Simulation summary

| Crystal | System | Functional | Remark | van der Waals footprint of the molecules as a fraction of the surface area | Largest gap diameter [angstrom] | Average adsorbate height above the surface (to the top atom of each molecule) [angstrom] |
|---|---|---|---|---|---|---|
| W-terminated WC(0001), bare | full inhibitor layer of (dimethylamino)trimethylsilane (bound by SiMe3(NMe2) → SiC4H12N* + CH3*), A = 0.88 nm², θ = 1.1 molecules nm⁻² | r2SCAN+rVV10 | another form of the layer is likelier; sensitive to the site; this form may be reached only by further steps | 0.60 | 4.0 | 4.3 |
| disordered RuO2 layer on Ru(0001), with 3.8 OH per nm² (a model of ruthenium's native oxide) | inhibitor layer of pyridine (bound by pyridine → pyridine*), 1.57 nm² cell, 0.6 molecules per nm² | r2SCAN+rVV10 | one patch of a glass that a learned potential made | 0.16 | 9.9 | 4.6 |